First-principles data

a dielectric-dependent hybrid + SOC predicts that β-AlGaO3/β-Al1.25Ga0.75O3 on β-AlGaO3(010) (remark: this method failed a lab check: barrier for holes) has a barrier height for holes going from the first layer to the second layer of 0.064 eV.

a dielectric-dependent hybrid + SOC predicts that a β-(Al0.375Ga0.625)2O3/β-Al0.5In0.5GaO3 heterostructure, strained to β-Ga2O3 (010) (remark: this method failed a lab check: barrier for holes) has a barrier height for holes going from the first layer to the second layer of -0.212 eV.